First-principles data

cubic SrTiO3 (Pm-3m) with F on 1.23% of the O sites (6.2×10²⁰ cm⁻³) (periodic array of neutral dopants, at the undoped r2SCAN lattice, no spin-orbit coupling) was studied in r2SCAN (remark: not checked against measurements), where its calculated forbidden energy gap of the dopant-free host equals 2.279 eV.
AlSb (space group F-43m) doped with 2.7×10²⁰ cm⁻³ Si occupying 1.56% of the Sb sublattice (ordered neutral dopants, r2SCAN+rVV10 lattice parameters of the pristine host, spin-orbit coupling neglected) was studied in r2SCAN (remark: not checked against measurements), where its calculated forbidden energy gap of the dopant-free host equals 1.469 eV.